Computed values

r2SCAN predicts that NaSnTl$_{2}$ (I4/mmm) has an energy above the lowest-energy combination of other phases of 42 meV/atom and a D(E$_{F}$) of 0.40 per eV per atom. r²SCAN+D4 predicts that Ge2Se3Cl2 (Imm2) has an energy above the lowest-energy combination of other phases of 13 meV/atom. r2SCAN predicts that CaPd$_{3}$ (Pm-3m) has an energy above the lowest-energy combination of other phases of 49 meV/atom and a D(E$_{F}$) of 0.72 per eV per atom. r²SCAN+rVV10 gives HSiTh (Cmcm) an energy above the lowest-energy combination of other phases of -71 meV/atom and a D(E$_{F}$) of 0.43 per eV per atom. r2SCAN predicts that HgTb$_{2}$Tl$_{3}$ (Cmmm) has an energy above the lowest-energy combination of other phases of 13 meV/atom and a D(E$_{F}$) of 0.55 per eV per atom. r²SCAN+rVV10 predicts that cesium triiodide (CsI$_{3}$) (Pnma) has an energy above the lowest-energy combination of other phases of -13 meV/atom. r2SCAN gives sodium orthotantalate (Na$_{3}$TaO$_{4}$) (C2/m) an energy above the lowest-energy combination of other phases of 40 meV/atom. rev-vdW-DF2 predicts that P$_{2}$S$_{6}$SnTl$_{2}$ (P-3) has an energy above the lowest-energy combination of other phases of 38 meV/atom. r2SCAN gives As$_{7}$Cu$_{3}$Ge$_{4}$ (C2) an energy above the lowest-energy combination of other phases of 7 meV/atom, an E$_{coh}$ of 3.43 eV atom⁻¹ and a D(E$_{F}$) of 0.33 per eV per atom. r²SCAN+rVV10 gives Br$_{12}$Ca$_{7}$Hg$_{5}$O$_{6}$ (Pm) an energy above the lowest-energy combination of other phases of 23 meV/atom. r2SCAN gives Cd$_{4}$MgNa$_{3}$Pd$_{2}$ (P4/mbm) an energy above the lowest-energy combination of other phases of 65 meV/atom and a D(E$_{F}$) of 0.32 per eV per atom. r²SCAN+rVV10 gives BaPdTlBi (Cmcm) an energy above the lowest-energy combination of other phases of 33 meV/atom and a D(E$_{F}$) of 0.52 per eV per atom. rev-vdW-DF2 gives Hf2IrSi (Amm2) an energy above the lowest-energy combination of other phases of 62 meV/atom and a D(E$_{F}$) of 0.58 per eV per atom. r2SCAN gives BBeNb$_{2}$P (P-6m2) an energy above the lowest-energy combination of other phases of 0 meV/atom, an E$_{coh}$ of 6.12 eV atom⁻¹ and a D(E$_{F}$) of 0.22 per eV per atom. r2SCAN gives HfCu2Si2 (I4/mmm) an energy above the lowest-energy combination of other phases of 21 meV/atom and a D(E$_{F}$) of 0.21 per eV per atom. r2SCAN gives B$_{4}$SbTi$_{3}$ (P-6m2) an energy above the lowest-energy combination of other phases of 104 meV/atom and a D(E$_{F}$) of 0.30 per eV per atom. r2SCAN gives BiHgMgNa (F-43m) an energy above the lowest-energy combination of other phases of 72 meV/atom. r2SCAN predicts that CsO$_{12}$S$_{3}$SbZn (P6$_{3}$) has an energy above the lowest-energy combination of other phases of 55 meV/atom. r²SCAN+rVV10 gives Pb2HgO3 (C2/c) an energy above the lowest-energy combination of other phases of 11 meV/atom. r2SCAN gives CHf$_{2}$NTi$_{4}$ (Immm) an energy above the lowest-energy combination of other phases of 38 meV/atom and a D(E$_{F}$) of 0.61 per eV per atom. r²SCAN+rVV10 gives BaHSI (R3m) an energy above the lowest-energy combination of other phases of 28 meV/atom. r2SCAN gives fluorite protactinium dioxide an energy above the lowest-energy combination of other phases of -100 meV/atom and a D(E$_{F}$) of 0.65 per eV per atom. r2SCAN predicts that BNaO$_{6}$Si$_{2}$ (P4$_{3}$) has an energy above the lowest-energy combination of other phases of 24 meV/atom. r²SCAN+D4 gives antimony(III) oxyfluoride (SbOF) (P2$_{1}$2$_{1}$2$_{1}$) an energy above the lowest-energy combination of other phases of 27 meV/atom.